Calculated properties

* GeBi2Te4 (I-4m2, no. 119): PET-MAD-S 1.6 (machine-learned potential) lowest ω_opt(Γ) (< 0 if imaginary) -102.8 cm^-1